Ba2AuGe3 (space group Fmmm); DFT (r2SCAN); density 6.85 g/cc; E_coh 3.92 eV atom⁻¹; DOS(EF) 0.14 per eV per atom
PbHfS3 (lead hafnium sulfide) (space group Pnma, No. 62); DFT-LDA; formation energy from the elements -1.2 eV atom⁻¹
intermetallic LiTiAl2 (space group I4/mmm, No. 139); DFT (r2SCAN); magnetic moment 0.0 μB/atom
Pt3TeBr4Cl2 (space group Pm, No. 6); rev-vdW-DF2; calculated energy band gap 0.4 eV
Pb2Sb2Te5 (space group P-3m1, No. 164); r2SCAN+rVV10; energy of exfoliation 19.4 meV/Å²; depth of the highest occupied state below the vacuum level in an isolated layer 5.25 eV; areal magnetization of an isolated monolayer 0 μB per nm²; calculated difference between the minimum direct gap and the fundamental band gap of the freestanding monolayer 0.05 eV; calculated band gap increase from bulk to freestanding monolayer 0.46 eV
La2UO6 (space group C2/m); DFT (r2SCAN); calculated minimum vertical gap between the valence and conduction bands 2.20 eV
LiFeTiO4 (lithium iron titanium oxide) (space group P4_122, No. 91); r2SCAN+U; cell volume per atom 10 Å³ per atom
BeB2O4 (space group P-42m, No. 111); DFT (r2SCAN); density 3.32 g/cc; E_coh 6.49 eV atom⁻¹
SrVReO6 (strontium vanadium rhenium oxide) (space group P4/nmm, No. 129); r2SCAN+U; formation energy from the elements -2.5 eV atom⁻¹
LuNpSe4 (lutetium neptunium selenide) (space group Pmma, No. 51); r2SCAN+rVV10; maximum local magnetic moment 3.40 Bohr magnetons; Fermi-level spin polarization magnitude 81 %
BaCaMo2O8 (barium calcium molybdenum oxide) (space group P-3m1, No. 164); DFT (r2SCAN); high-frequency dielectric constant ε∞ (r2SCAN) 2.81
NaCuMn3Se4 (sodium copper manganese selenide) (space group Cmme, No. 67); DFT (r2SCAN); formation energy from the elements -0.8 eV atom⁻¹
Li3SbS3 (space group R3c, No. 161); r2SCAN+rVV10; density 2.90 g/cc; energy relative to the most stable decomposition products 17 meV per atom; E_coh 3.50 eV atom⁻¹
Yb2ScSi2 (ytterbium scandium silicide) (space group P4/mbm, No. 127); DFT (r2SCAN); G 55.9 GPa; elastic modulus 132 GPa
Mg2SiN3 (space group Cmc21); DFT (r2SCAN); G 61 GPa; elastic modulus 159 GPa
Ca3N2 (calcium nitride) (space group I4/mmm, No. 139), no spin; DFT (r2SCAN); formation energy from the elements -0.7 eV atom⁻¹; vs measured: Ca3N2 (Ia-3): formation enthalpy -103.2 kcal/mol
Ni3SnP6 (nickel tin phosphide) (space group Pmma, No. 51); DFT (r2SCAN); formation energy from the elements -0.2 eV atom⁻¹
MgPdAl2 (space group Cmcm); DFT (r2SCAN); formation energy from the elements -0.5 eV atom⁻¹
Hg2OF2 (space group C2/m); DFT (r2SCAN); formation energy from the elements -1.1 eV atom⁻¹
CePtP (cerium platinum phosphide) (space group P6_3/mmc, No. 194); DFT (r2SCAN); cell volume per atom 20 Å³ per atom
CoNbBr6 (cobalt niobium bromide) (space group C2, No. 5), double counting: fixed, kelvin: 600; PBEsol+DMFT at 600 K with a fixed double counting, paramagnetic; largest dynamically screened local magnetic moment along a single axis in the paramagnetic phase (DMFT) 2.2 Bohr magnetons; maximum instantaneous local moment along a single axis (DMFT) 2.26 Bohr magnetons
RbTl4Cl5 (space group R-3m); r2SCAN+rVV10; calculated energy band gap 3.0 eV
CsNaVSe3 (cesium sodium vanadium selenide) (space group Cmcm, No. 63); r2SCAN+rVV10; density 4.23 g/cc; energy relative to the most stable decomposition products 27 meV per atom; E_coh 3.67 eV atom⁻¹
ZrPd3Si3 (zirconium palladium silicide) (space group Cmcm, No. 63); DFT (r2SCAN); formation energy from the elements -0.7 eV atom⁻¹